amorphous InGaZnO4 (cooled at 270 K/ps), In atom (bonded to 5 O; 3.71 Å from the defect) at interstitial H (charge +1; as a hydroxyl; nearest metals Ga at 2.5 Å, In at 2.7 Å, Zn at 3.0 Å, In at 3.2 Å and Ga at 3.6 Å) by HSE06 on r2SCAN geometries (remark: such values missed their lab check, which had only other elements; a learned potential made the glass) => QCC C_Q for In-115 -178 MHz
NbF5 on α-cristobalite SiO2(101) with 4.9 single silanols per nm², associative (non-dissociative) adsorption at 0.61 nm⁻² by HSE06-D3//r2SCAN+rVV10 (remark: the same calculation in r2SCAN+rVV10 missed its lab check; counts from the monomer, though the vapour can be largely dimers) => E_ads (negative for stable adsorption) -1.18 eV